{"formula": "alpha-K2Hg3Sn2S8", "xc": "B3LYP", "calculated band gap [eV]": 2.70, "experimental value": "band gap 2.4 eV (α, orthorhombic)"}
{"formula": "B6O", "sg": "R-3m", "xc": "vdW-DF3-opt2", "calculated band gap [eV]": 1.99}
{"formula": "M-type hexaferrite SrFe12O19", "xc": "r²SCANh", "magnetic moment [μB/atom]": 0.62, "experimental value": "saturation moment per atom 0.644 μB (M-type hexagonal ferrite (magnetoplumbite), 0 K)"}
{"formula": "cubic SrF2", "xc": "rev-vdW-DF2", "formation energy [eV/atom]": -4.09, "experimental value": "formation enthalpy -1214 kJ/mol, or -4.194 eV/atom (298 K)"}